Computed values

When substitutional Mg on the Ga site (MgGa) in ZB GaAs (under the most favourable growth conditions for the dopant, Δμ_Mg = -1.28 eV and Δμ_Ga = -0.85 eV relative to the elemental phases) is calculated with r2SCAN with HSE06 band edges + a hydrogenic model with r2SCAN's band mass (remark: not checked against measurements), the defect formation energy at the valence band maximum (q = 0) is 1.07 eV.